Simulation summary

Within r²SCAN+rVV10, MgCp2 adsorbed on a free monolayer of MoS2 (coverage 0.72 per nm², intact) is found to have a shortest nonbonded distance from adsorbate C to surface S of 3.29 Å.